Crystal, Symmetry, System, Functional, Remark, Specific surface energy [J m⁻²]
ZnBeSi2N4, Pc, (032) surface, DFT-r2SCAN, may be polar, 2.49
orthorhombic Ga2HfTa3(111) surface, Fmm2, -, DFT-r2SCAN, -, 2.44